Task: estimate the r²SCAN result for D019 Fe3Ga (P63/mmc).
Answer: density 8.11 g/cm³, energy above competing phases 39 meV/atom, cohesive energy 4.29 eV/atom and states at Fermi level 0.48 per eV per atom

Task: estimate the r²SCAN result for AgCuCdSiSe4 (I-4).
Answer: density 5.45 g/cm³, energy above competing phases 11 meV/atom and cohesive energy 3.28 eV/atom

Q: What does r²SCAN give for Sr2Ca2Bi2O (I4/mmm)?
A: The density is 5.70 g/cm³, the energy above competing phases is -54 meV/atom and the cohesive energy is 3.94 eV/atom.

Q: What does vdW-DF3-opt2 give for ZrTe5 (Cmcm)?
A: The density is 6.07 g/cm³, the energy above competing phases is -2 meV/atom and the states at Fermi level is 0.06 per eV per atom.
Experimentally, ZrTe5 (Cmcm) has a density of 6.102 g/cm³ (X-ray lattice constants).

Task: estimate the r2SCAN+rVV10 result for CaY2Ge4O12 (Cmme).
Answer: density 4.61 g/cm³, energy above competing phases 39 meV/atom and cohesive energy 5.88 eV/atom

Q: What does r2SCAN+rVV10 give for CuAl2AsSe2 (I-4m2)?
A: The density is 4.45 g/cm³, the energy above competing phases is 13 meV/atom and the cohesive energy is 4.03 eV/atom.

Q: What does r²SCAN give for Ba3(CO3)Cl4 (Pnma)?
A: The density is 4.07 g/cm³, the energy above competing phases is -8 meV/atom and the cohesive energy is 5.23 eV/atom.

Task: estimate the r²SCAN result for beta-Ba2TiO4.
Answer: density 5.16 g/cm³, energy above competing phases -21 meV/atom and cohesive energy 6.16 eV/atom
Measurements on it find a density of 5.3 g/cm³ (pycnometric).

Task: estimate the r2SCAN+rVV10 result for ordered GeSe0.5S0.5 (P21/m).
Answer: density 4.76 g/cm³, energy above competing phases 30 meV/atom and cohesive energy 3.72 eV/atom

Task: estimate the r2SCAN+rVV10 result for Ga5As3S3 (Pmm2).
Answer: density 4.50 g/cm³, energy above competing phases 23 meV/atom and cohesive energy 3.64 eV/atom

Q: What does r²SCAN give for La4N3H (Cmmm)?
A: The density is 6.77 g/cm³, the energy above competing phases is 23 meV/atom, the cohesive energy is 5.35 eV/atom and the states at Fermi level is 0.40 per eV per atom.

Q: What does r²SCAN give for Ti8ON3 (Cmmm)?
A: The density is 4.98 g/cm³, the energy above competing phases is 8 meV/atom, the cohesive energy is 6.14 eV/atom and the states at Fermi level is 0.45 per eV per atom.